DFT results

- Zn$_4$AuPd$_3$Sr$_4$ (Pm): hybrid DFT (HSE06) DOS within ~0.4 eV of E$_F$ 0.387 states/eV per atom, mixing energy relative to SrPdZn and SrAuZn in the Pnma structure 3.392 meV/atom
- Hf3TiIn (Cmcm), Ta substituting for Hf (site 2 of 3), 8.33% Ta: HSEsol DOS within ~0.4 eV of E$_F$ 0.642 states/eV per atom
- NiAl$_7$Pd$_6$Pt$_2$La$_4$ (C2), close dopant pair: hybrid DFT (HSE06) DOS within ~0.4 eV of E$_F$ 0.556 states/eV per atom
- Sc$_4$SSe$_5$ (C2/m): BEEF-vdW (remark: doubtful: the average over energy may be far from the value at the Fermi level itself, and can even change the other way) DOS within ~0.4 eV of E$_F$ 0.149 states/eV per atom
- Nb$_5$TaC$_6$ (R32), oxygen-on-carbon substitution (site 3 of 3), 1 of 12 replaced: DFT (r2SCAN) DOS within ~0.4 eV of E$_F$ 0.448 states/eV per atom
- Zr3GeN2 (P63/mmc), neutral N-on-Ge antisite, 36-atom cell: DFT (PBEsol) DOS within ~0.4 eV of E$_F$ 0.398 states/eV per atom
- Ga$_3$In$_3$N$_5$As (Cm): r2SCAN+D4 DOS within ~0.4 eV of E$_F$ 0.068 states/eV per atom
- Cu$_3$Si (Pmmn), silver-on-copper substitution (site 1 of 2), 1 of 24 replaced: DFT (r2SCAN) DOS within ~0.4 eV of E$_F$ 0.253 states/eV per atom
- Sn7Ge6Si3 (P3m1), As substituting for Sn (site 5 of 7), 1 in 21: DFT (LDA) DOS within ~0.4 eV of E$_F$ 0.204 states/eV per atom
- Co$_2$MgP$_2$ (I4/mmm): hybrid DFT (HSE06) DOS within ~0.4 eV of E$_F$ 0.358 states/eV per atom
- Ga$_2$Ag$_7$Mg$_3$ (I4/mmm), neutral gallium vacancy defect, supercell size: 24 atoms: HLE17 DOS within ~0.4 eV of E$_F$ 0.285 states/eV per atom
- MnReAl (I4mm): DFT (LDA) DOS within ~0.4 eV of E$_F$ 0.582 states/eV per atom